Simulation summary

t-ZrO<sub>2</sub>, -1.5% (001) biaxial strain
functional: GGA-PBE
out-of-plane strain normal to (001): 0.705 %

t-HfO<sub>2</sub>, -1% (001) biaxial strain
functional: GGA-PBE
out-of-plane strain normal to (001): 0.441 %